{"compound": "titanium oxide TiO2", "space_group": "P4_2/mnm", "system": "(101)-oriented surface, rutile-type structure, 17.4 Å slab, cut between atomic planes 0.97 Å apart, with O outermost on both sides, reconstructed in a cell of 5.46 × 9.19 Å, for the O atom 0.82 Å below the outermost atom", "method": "DFT-r2SCAN", "remark": "may depend on the slab's thickness", "Bader charge [e]": -1.06, "shortest O-Ti distance [Å]": 1.764}
{"compound": "one bromine atom introduced into the amorphous MoN structure", "system": "in one cell, at the most stable site, with nearby atoms Mo 2.49, Mo 2.54, Mo 2.57, N 2.64, Mo 2.81, N 2.83, N 2.83, N 2.86 Å away", "method": "DFT-r2SCAN", "remark": "a most stable site has a host atom moved to another place, and a lower one may have been missed; a learned potential made the glass", "vibrational frequency of Br in the fixed host (lowest of three modes) [cm⁻¹]": 142, "vibrational frequency of Br in the fixed host (middle of three modes) [cm⁻¹]": 185, "vibrational frequency of Br in the fixed host (highest of three modes) [cm⁻¹]": 268}
{"compound": "amorphous In-Ga-O with In:Ga = 1:5", "system": "O atom (bonded to 1 In and 2 Ga; 3.78 Å from the defect) at interstitial H (charge -1; as H on metal; nearest metals Ga at 1.5 Å, Ga at 2.6 Å, Ga at 2.7 Å, In at 2.8 Å and Ga at 3.1 Å)", "method": "HSE06 on r2SCAN geometries", "remark": "such values missed their lab check; a learned potential made the glass; usually not the lowest form at this charge; includes a lasting rearrangement of the glass", "quadrupole coupling C_Q of ¹⁷O [MHz]": 5.07}
{"compound": "Ru(0001), with a full layer of H in fcc hollows", "system": "Cl atom (bonded to P; one of 3 alike) of intact adsorbed PCl3, coverage 0.99 per nm²", "method": "r2SCAN ΔSCF on r2SCAN+rVV10 geometries", "remark": "its lab check passed, but had no case like this", "core-level Cl 2p3/2 binding energy (from the Fermi level, calibrated to one measured line) [eV]": 199.40}
{"compound": "interstitial O in amorphous In2O3", "system": "mean over sites", "method": "DD-PBE0", "remark": "a learned potential made the glass; not checked against measurements, and a related check on crystals missed", "transition level below conduction band (0/-2) [eV]": 0.87}
{"compound": "N2O* → NO* + N* on Ir(111) with 1.9 hfac ligands per nm² preadsorbed", "system": "1.61 nm² cell, hfac: hexafluoroacetylacetonate", "method": "RPBE//rev-vdW-DF2", "remark": "the barrier may be far too high, as the top wasn't joined to the reactant; no saddle, as the path falls straight to the products; the top lies below the separated reactants or products", "energy of the proposed path's top above the separately adsorbed products [eV]": 1.32, "energy of the proposed path's top relative to the gas-phase reactant [eV]": 0.77}
{"compound": "alpha-Al2O3", "space_group": "R-3c", "system": "Pt interstitial defect, charge +1, spin 1/2, about C1 symmetry, nucleus: O with 4 Al at 1.86 to 1.99 Å, 2.48 Å from the atom with the most spin", "method": "DFT-HSE06", "principal ¹⁷O hyperfine value (smallest in size) [MHz]": 7.20, "principal ¹⁷O hyperfine value (middle in size) [MHz]": 7.46, "principal ¹⁷O hyperfine value (largest in size) [MHz]": 10.1, "core-polarization part of the isotropic ¹⁷O hyperfine coupling [MHz]": -1.05}
{"compound": "the product complex of the gas-phase protolysis Hf(CH3O)3I + HI → Hf(CH3O)2I2 + CH3OH", "system": "singlet", "method": "r2SCAN-D4//ωB97X-D3(BJ)", "remark": "not checked against measurements", "enthalpy at 298 K relative to the separated reactants [kJ/mol]": -80.8}
{"compound": "dmap adsorbed on Ni/Si-terminated NiSi(111) precovered with 10.4 O per nm²", "system": "1.54 nm² cell, dmap: 1-dimethylamino-2-propoxide", "method": "rev-vdW-DF2", "remark": "the surface itself rearranges; the layer rearranges into a lower form than its reference; the layer has a lower arrangement that the search missed; may include a further rebuilding of the surface", "shortest bond from adsorbate O to surface Si [Å]": 1.82, "shortest bond from adsorbate N to surface Si [Å]": 2.00, "longest C-C bond length within the adsorbate [Å]": 1.53, "C-O bond length within the adsorbate [Å]": 1.49, "longest C-N bond length within the adsorbate [Å]": 1.50}
{"compound": "intermetallic ZrAl3", "space_group": "I4/mmm", "system": "brittle cleavage parallel to the (110) crystallographic plane, D023 structure, a cut that shares one atomic plane's atoms between the two sides, with Al outermost on both sides", "method": "DFT-r2SCAN", "remark": "r2SCAN probably overstates the clean faces' magnetism; this cut was chosen for its relaxed work, and a flat one may break fewer bonds", "traction (at a rigid opening of 0.15 Å) [GPa]": 11.7, "traction (at a rigid opening of 0.3 Å) [GPa]": 18.8, "traction (at a rigid opening of 0.45 Å) [GPa]": 22.7, "traction (at a rigid opening of 0.6 Å) [GPa]": 24.3, "traction (at a rigid opening of 0.66 Å) [GPa]": 24.4, "traction (at a rigid opening of 0.8 Å) [GPa]": 23.9}
{"compound": "CH3NH(ads) → CH3(ads) + NH(ads) on Mo/Si-terminated t-MoSi2(110)", "method": "RPBE//rev-vdW-DF2", "remark": "not checked against measurements", "reaction energy (each species adsorbed separately) [eV]": -0.37}
{"compound": "vacant O site in amorphous In–Sb oxide (In:Sb = 5:1)", "method": "HSE06 (relaxed in HSE06)", "remark": "a learned potential made the glass; not checked against measurements; the RPA puts such levels lower in energy; some of its traps are shallow in r2SCAN, and may ionise in a larger cell; leaves out sites that trap nothing; at some sites another trap is over 1 eV lower", "standard deviation over sites of the transition level (+2/0) [eV]": 0.31, "standard deviation over sites of the transition level (+2/0, after any downhill hop at each charge) [eV]": 0.31, "standard deviation over sites of the transition level (+2/0, with both charges kept at one site) [eV]": 0.22}